First-principles data

1. NiSi(010) surface step CNH2(ad) → CNH(ad) + H(ad) (Ni/Si-terminated, cell edges b < a < c): RPBE//rev-vdW-DF2 activation barrier from the adsorbed reactant 1.13 eV
2. the gas-phase dissociation SnH(NMe2)2⁺ → Sn(NMe2)2 + H⁺: ωB97M-V//ωB97X-D3(BJ) (remark: not checked against measurements) dissociation energy at 0 K 8.30 eV
3. bare Ru(0001) surface, recoil ejection of Ru from the surface, outermost Ru atom (9 Ru–Ru bonds to the surface) given a recoil energy of 8.643 eV along the outward normal, 0.76 nm² cell, 0 K, single trajectory: r2SCAN molecular dynamics magnetic moment within the Ru's atomic spheres (at 14.32 fs) 1.58 μB, magnetic moment within the Ru's atomic spheres (at 26.45 fs) 2.35 μB, magnetic moment within the Ru's atomic spheres (at 42.33 fs) 2.75 μB, magnetic moment within the Ru's atomic spheres (at 60.51 fs) 2.91 μB, magnetic moment within the Ru's atomic spheres (at 78.39 fs) 2.99 μB, magnetic moment within the Ru's atomic spheres (at 104.54 fs) 3.06 μB
4. a random fcc Cu0.833Zn0.167 alloy: r2SCAN lattice constant a 3.610 Å, mean Cu-Cu bond length 2.548 Å, mean Cu-Zn bond length 2.558 Å, mean Zn-Zn bond length 2.619 Å
5. AlN (aluminum nitride), rhenium substitutional on aluminum, charge state +2, 2 unpaired electrons, free-carrier scattering neglected, defect concentration 1 × 10²⁰ cm⁻³, directionally averaged: PBEsol (partly with r2SCAN force constants) + T-matrix and Boltzmann transport (remark: the same calculation in r2SCAN missed its lab check on dopants that give free carriers; the defect's scattering is probably a little low; leaves out scattering by the defect's spin or reorientation) lattice thermal conductivity at 300 K (with only the defect's force-constant change) 179 W/(m K)
6. gaseous GaBr3(PMe3), name: tribromo(trimethylphosphine)gallium: ωB97X-D3(BJ) Hirshfeld charge on the Ga atom 0.27 e, Hirshfeld charge on each Br atom -0.24 e, Hirshfeld charge on the trimethylphosphine ligand 0.45 e
7. amorphous SiO2 with 4.1 OH per nm², band of the O-H stretch of hydrogen-bonded OH bonded to Si (the 2nd highest in wavenumber of 3 such; one mode per cell) at the reacting site before the step O-H* + O-Hf(C5H5)(NMe2)2* → (O)2Hf(C5H5)(NMe2)* + HNMe2 (earlier: HfCp(NMe2)3 binds at O-H and loses NMe2 as HNMe2), 1.5 nm² cell: PBEsol (remark: one small patch, and a learned potential made the glass) mean length of the stretching bonds 1.001 Å
8. Mo3Si (molybdenum silicide) (Pm-3n), platinum substitutional on molybdenum: RPBE + defect scattering theory (remark: not checked against measurements) residual resistivity in the dilute limit 21.1 μΩ cm per at.%
9. Br2 adsorption on OH- and H-covered Si(100)-2×1, one OH and one H per dimer, all OH on the same side of the row, associative (non-dissociative) adsorption at 0.85 nm⁻²: HSE06-D3//r2SCAN+rVV10 (remark: not checked against measurements; at best metastable, as a reacted form is lower in r2SCAN+rVV10) adsorption energy (negative if bound) -0.48 eV
10. 1.56 at.% Sn-substituted Ge (Fd-3m, impurity density 6.8×10²⁰ cm⁻³), periodically doped with neutral impurities, r2SCAN cell parameters from before doping, excluding SOC, CB edge read at the L point: TASK on r2SCAN geometries (remark: not checked against measurements) energy of the conduction valley at Γ relative to the band edge (undoped host) -0.077 eV, change on doping in the energy of the conduction valley at Γ relative to the band edge 0.017 eV, energy of the conduction valley at 0.81 of the way from Γ to X relative to the band edge (undoped host) 0.439 eV, change on doping in the energy of the conduction valley at 0.81 of the way from Γ to X relative to the band edge -0.021 eV
11. gas-phase dissociative electron attachment e⁻ + Al(O)Me → AlMe + O⁻: ωB97M-V//ωB97X-D3(BJ) (remark: not checked against measurements) thermochemical threshold energy at 0 K 3.66 eV
12. hydrogen interstitial defect in a-In-Zn-O, In/Zn = 1/2, E_F at the CBM, referenced to ½H2: r2SCAN (remark: a learned potential made the glass; the activation energy is too high, to judge by measurements) standard deviation over samples of the lowest formation energy plus long-range migration barrier (charge +1) 0.07 eV
13. intermetallic HfBe5 (P6/mmm), at the r2SCAN equilibrium geometry: HSE06 + Boltzmann transport with a constant mean free path (remark: the same calculation in r2SCAN missed its lab check) apparent carrier density from the size of the mean Hall coefficient at 295 K 1.22 ×10²² cm⁻³, Hall mobility at 295 K per nm of mean free path 2.80 cm²/(V s)
14. MgO (magnesium oxide), carbon substitutional on oxygen, ground-state structure at each charge state q: HSE06 (remark: not checked against measurements) transition level above valence band (-1/-2) 4.85 eV, pressure coefficient of the transition level's height above the valence band (-1/-2) 38 meV/GPa, pressure coefficient of the transition level's depth below the conduction band (-1/-2) 26 meV/GPa
15. hexagonal BN, pair made of hydrogen at an interstitial site and hydrogen at an interstitial site, at the measured lattice, charge -1, spin 1/2, about C2h symmetry, nucleus: N with 3 B at 1.43 to 1.49 Å, 2.25 Å from the atom with the most spin, mean of 4 alike: PBEsol on HSE06 geometries (remark: this charge is never the stable one) isotropic ¹⁴N hyperfine coupling a 4.74 MHz, axial ¹⁴N hyperfine coupling b (A∥ = a + 2b) 1.93 MHz, quadrupole coupling eQVzz/h of ¹⁴N -0.30 MHz, net spin on the atom (in its Voronoi cell) 0.036 electrons
16. bare α-Al2O3(0001), N atom (bonded to 2 C and Zr) of intact adsorbed ZrCp(NMe2)3, coverage 0.73 per nm²: HSE06 ΔSCF on r2SCAN+rVV10 geometries (remark: its lab check passed, but had no case like this; partly dissociated, with a bond stretched by over 18%; at best metastable, as a reacted form is lower) core-level N 1s binding energy (from the vacuum level of the adsorbate-free surface, calibrated to one measured line) 402.88 eV